Compound  Space group  Method  Absolute difference between majority- and minority-spin VBM energies [eV]  Opposite-spin conduction band edge above the CBM [eV]
triclinic WVMg2O6  P1  r2SCAN+U  2.74  0.82
orthorhombic Ta4InTe6Se2  Imm2  r2SCAN+rVV10  0.26  0.01